{"compound": "Zr5HfCN5", "space_group": "P3m1", "method": "GGA-PBEsol", "density [g cm⁻³]": 8.340, "average nearest-neighbor distance [Å]": 2.275, "lattice parameter a [Å]": 3.230, "lattice parameter c [Å]": 15.79, "Zr-site bond length averaged over the 6 nearest neighbours [Å]": 2.284}
{"compound": "WP2 (tungsten diphosphide)", "space_group": "P63/mmc, no. 194", "method": "GGA-PBE", "density [g cm⁻³]": 8.105, "average nearest-neighbor distance [Å]": 2.264, "lattice parameter a [Å]": 3.385, "lattice parameter c [Å]": 10.15, "average distance from the P site to its first coordination shell [Å]": 2.180, "experiment": "WP2 (phase not stated): density 9.17 g/cm³ (X-ray)"}
{"compound": "cubic Mn3Ga", "space_group": "Fm-3m", "method": "GGA-PBEsol", "remark": "not the ground state", "density [g cm⁻³]": 8.645, "average nearest-neighbor distance [Å]": 2.446, "lattice parameter a [Å]": 5.648, "Mn-site bond length averaged over the 8 nearest neighbours [Å]": 2.446, "experiment": "Mn3Ga (D0_3, Fm-3m): a = 5.91 Å (cubic, out-of-plane parameter, film on V (001)); Mn3Ga (tetragonal, I4/mmm): density 7184 kg/m³, or 7.184 g/cm³ (300 K, from X-ray cell)"}
{"compound": "W3ReSe8", "space_group": "Pmm2", "method": "PBE+D3(BJ)", "density [g cm⁻³]": 9.591, "average nearest-neighbor distance [Å]": 2.526, "lattice parameter a [Å]": 3.261, "unit-cell parameter b [Å]": 12.80, "lattice parameter c [Å]": 5.680, "Re-site bond length averaged over the 6 nearest neighbours [Å]": 2.524}
{"compound": "antifluorite sodium selenide", "system": "+2% biaxial strain in the (110) plane", "method": "GGA-PBEsol", "density [g cm⁻³]": 2.615, "average nearest-neighbor distance [Å]": 2.932, "distance from sodium to the closest atom in its first coordination shell [Å]": 2.932, "distance from sodium to the furthest atom in its first coordination sphere [Å]": 2.977, "strain along the (110) plane normal [%]": -1.306, "experiment": "unstrained Na2Se (Fm-3m): density 2.625 g/cm³ (283 K)"}
{"compound": "NaI", "space_group": "Fm-3m", "method": "GGA-PBEsol", "density [g cm⁻³]": 3.787, "average nearest-neighbor distance [Å]": 3.203, "lattice parameter a [Å]": 6.406, "I-site bond length averaged over the 6 nearest neighbours [Å]": 3.203, "experiment": "density 3.7 g/cm³ (Tl-activated, about 0.1 mol%), a = 6.46 Å (300 K)"}
{"compound": "rock-salt indium nitride", "method": "GGA-PBEsol", "density [g cm⁻³]": 8.560, "average nearest-neighbor distance [Å]": 2.321, "lattice parameter a [Å]": 4.641, "shortest interatomic distance involving In [Å]": 2.321, "experiment": "InN (wurtzite, P63mc): density 6.88 g/cm³ (300 K)"}
{"compound": "PbGe9", "space_group": "Imm2, no. 44", "method": "GGA-PBEsol", "density [g cm⁻³]": 5.840, "average nearest-neighbor distance [Å]": 2.486, "lattice parameter a [Å]": 4.094, "unit-cell parameter b [Å]": 20.54, "lattice parameter c [Å]": 5.822, "Pb-site bond length averaged over the 4 nearest neighbours [Å]": 2.679}
{"compound": "B2 CoFe", "space_group": "Pm-3m, no. 221", "method": "GGA-PBEsol", "density [g cm⁻³]": 8.584, "average nearest-neighbor distance [Å]": 2.434, "lattice parameter a [Å]": 2.811, "Fe-site bond length averaged over the 12 nearest neighbours [Å]": 2.560, "experiment": "density 8.2 g/cm³ (wairauite), a = 2.85 Å (simple cubic)"}
{"compound": "LaPbAlSnO6", "space_group": "F-43m, no. 216", "method": "r²SCAN", "density [g cm⁻³]": 8.038, "average nearest-neighbor distance [Å]": 2.088, "lattice parameter a [Å]": 7.861, "Sn-site bond length averaged over the 6 nearest neighbours [Å]": 2.032}
{"compound": "HgAgO", "space_group": "F-43m, no. 216", "method": "GGA-PBE", "density [g cm⁻³]": 10.39, "average nearest-neighbor distance [Å]": 2.563, "lattice parameter a [Å]": 5.919, "Hg-site bond length averaged over the 4 nearest neighbours [Å]": 2.563}
{"compound": "Fe4B3", "space_group": "C2/c", "method": "GGA-PBEsol", "density [g cm⁻³]": 7.359, "average nearest-neighbor distance [Å]": 1.946, "lattice parameter a [Å]": 6.348, "unit-cell parameter b [Å]": 4.920, "lattice parameter c [Å]": 7.531, "angle β between the conventional lattice vectors a and c [°]": 101.0}
{"compound": "Hf2Ag", "space_group": "I4/mmm", "method": "r²SCAN", "density [g cm⁻³]": 12.57, "average nearest-neighbor distance [Å]": 3.002, "lattice parameter a [Å]": 3.204, "lattice parameter c [Å]": 11.96, "Ag-site bond length averaged over the 12 nearest neighbours [Å]": 3.069}
{"compound": "PbHg5S2Se4", "space_group": "Cm, no. 8", "method": "GGA-PBEsol", "density [g cm⁻³]": 7.684, "average nearest-neighbor distance [Å]": 2.610, "lattice parameter a [Å]": 18.85, "unit-cell parameter b [Å]": 4.297, "lattice parameter c [Å]": 8.576, "angle β between the conventional lattice vectors a and c [°]": 98.30}
{"compound": "SnGeS2", "space_group": "Pmc21, no. 26", "method": "rev-vdW-DF2", "density [g cm⁻³]": 4.683, "average nearest-neighbor distance [Å]": 2.499}
{"compound": "Bi2TaOsO8", "space_group": "I-4, no. 82", "method": "GGA-PBE", "density [g cm⁻³]": 9.127, "average nearest-neighbor distance [Å]": 1.974, "lattice parameter a [Å]": 5.364, "lattice parameter c [Å]": 11.60, "Bi-site bond length averaged over the 8 nearest neighbours [Å]": 2.479}
{"compound": "Co3S4", "space_group": "Fd-3m", "system": "+1.5% biaxial strain in the (001) plane", "method": "GGA-PBEsol", "density [g cm⁻³]": 5.221, "average nearest-neighbor distance [Å]": 2.139, "distance from cobalt to the closest atom in its first coordination shell [Å]": 2.104, "distance from cobalt to the furthest atom in its first coordination sphere [Å]": 2.240, "strain along the (001) plane normal [%]": -1.578, "experiment": "unstrained Co3S4 (linnaeite, Fd-3m): density 4.85 g/cm³"}
{"compound": "SrSnO3 (strontium stannate)", "space_group": "P4/mbm, no. 127", "method": "GGA-PBE", "density [g cm⁻³]": 6.122, "average nearest-neighbor distance [Å]": 2.190, "lattice parameter a [Å]": 5.745, "lattice parameter c [Å]": 4.181, "shortest interatomic distance involving Sn [Å]": 2.079, "experiment": "SrSnO3 (perovskite, Pnma): density 6.434 g/cm³ (from unit-cell volume)"}
{"compound": "ZrTi2N3", "space_group": "C2/m, no. 12", "system": "C2/m order", "method": "r²SCAN", "density [g cm⁻³]": 6.078, "average nearest-neighbor distance [Å]": 2.144, "lattice parameter a [Å]": 5.355, "unit-cell parameter b [Å]": 9.281, "lattice parameter c [Å]": 5.341, "angle β between the conventional lattice vectors a and c [°]": 109.5}
{"compound": "CaPbTi2O6", "space_group": "P4/mmm, no. 123", "method": "GGA-PBEsol", "density [g cm⁻³]": 6.227, "average nearest-neighbor distance [Å]": 2.089, "lattice parameter a [Å]": 3.881, "lattice parameter c [Å]": 7.773, "Ti-site bond length averaged over the 6 nearest neighbours [Å]": 1.942}
{"compound": "TiMo3S8", "space_group": "P-6m2", "method": "PBE+D3(BJ)", "density [g cm⁻³]": 4.693, "average nearest-neighbor distance [Å]": 2.402, "lattice parameter a [Å]": 3.181, "lattice parameter c [Å]": 23.91, "Ti-site bond length averaged over the 6 nearest neighbours [Å]": 2.394}
{"compound": "rock-salt zinc oxide", "method": "DFT-LDA", "density [g cm⁻³]": 7.206, "average nearest-neighbor distance [Å]": 2.109, "lattice parameter a [Å]": 4.217, "Zn-site bond length averaged over the 6 nearest neighbours [Å]": 2.109, "experiment": "density 6.91 g/cm³ (rock salt), a = 4.275 Å (rocksalt, powder, 298 K, quenched to 1 bar, X-ray diffraction)"}
{"compound": "Ga4As3P", "space_group": "Pmm2, no. 25", "method": "GGA-PBEsol", "density [g cm⁻³]": 5.044, "average nearest-neighbor distance [Å]": 2.405, "lattice parameter a [Å]": 3.963, "unit-cell parameter b [Å]": 7.927, "lattice parameter c [Å]": 5.603, "P-site bond length averaged over the 4 nearest neighbours [Å]": 2.375}
{"compound": "VSnSSe3", "space_group": "P3m1, no. 156", "method": "rev-vdW-DF2", "density [g cm⁻³]": 5.395, "average nearest-neighbor distance [Å]": 2.579, "lattice parameter a [Å]": 3.633, "lattice parameter c [Å]": 11.81, "Sn-site bond length averaged over the 6 nearest neighbours [Å]": 2.688}
{"compound": "Ba2ScNbO6", "space_group": "P4/mmm, no. 123", "method": "GGA-PBEsol", "density [g cm⁻³]": 6.123, "average nearest-neighbor distance [Å]": 2.162, "lattice parameter a [Å]": 4.089, "lattice parameter c [Å]": 8.249, "Ba-site bond length averaged over the 12 nearest neighbours [Å]": 2.906}
{"compound": "magnesite (magnesium carbonate)", "space_group": "R-3c, no. 167", "method": "GGA-PBEsol", "density [g cm⁻³]": 3.006, "average nearest-neighbor distance [Å]": 1.452, "lattice parameter a [Å]": 4.649, "Mg-site bond length averaged over the 6 nearest neighbours [Å]": 2.102, "experiment": "density 3.04 g/cm³ (magnesite), a = 4.663, c = 15.015 Å (magnesite)"}
{"compound": "TaNbP2", "space_group": "Cm, no. 8", "method": "GGA-PBE", "density [g cm⁻³]": 8.714, "average nearest-neighbor distance [Å]": 2.498, "lattice parameter a [Å]": 17.59, "unit-cell parameter b [Å]": 3.430, "lattice parameter c [Å]": 6.561, "angle β between the conventional lattice vectors a and c [°]": 104.1}
{"compound": "Al4PAs3", "space_group": "P3m1", "method": "GGA-PBE", "density [g cm⁻³]": 3.305, "average nearest-neighbor distance [Å]": 2.442, "lattice parameter a [Å]": 4.004, "lattice parameter c [Å]": 13.16, "Al-site bond length averaged over the 4 nearest neighbours [Å]": 2.457}
{"compound": "InSn", "space_group": "P63/mmc, no. 194", "method": "GGA-PBEsol", "density [g cm⁻³]": 6.849, "average nearest-neighbor distance [Å]": 3.059, "lattice parameter a [Å]": 4.502, "lattice parameter c [Å]": 6.451, "In-site bond length averaged over the 8 nearest neighbours [Å]": 3.101}
{"compound": "BiCo6InN2", "space_group": "P4/mmm, no. 123", "method": "GGA-PBEsol", "density [g cm⁻³]": 10.29, "average nearest-neighbor distance [Å]": 2.075, "lattice parameter a [Å]": 3.834, "lattice parameter c [Å]": 7.743, "Bi-site bond length averaged over the 12 nearest neighbours [Å]": 2.764}
{"compound": "FeYAsS", "space_group": "P4/nmm, no. 129", "method": "GGA-PBE", "density [g cm⁻³]": 5.285, "average nearest-neighbor distance [Å]": 2.529, "lattice parameter a [Å]": 4.449, "lattice parameter c [Å]": 7.990, "Y-site bond length averaged over the 4 nearest neighbours [Å]": 2.660}
{"compound": "BAlP2", "space_group": "P-4m2, no. 115", "method": "GGA-PBE", "density [g cm⁻³]": 2.586, "average nearest-neighbor distance [Å]": 2.126, "lattice parameter a [Å]": 3.497, "lattice parameter c [Å]": 5.238, "P-site bond length averaged over the 4 nearest neighbours [Å]": 2.192}